DFT-r2SCAN run on Co2PdAl3 (P4/mmm) finished: density of states within about 0.2 eV of the Fermi level = 0.292 states/eV per atom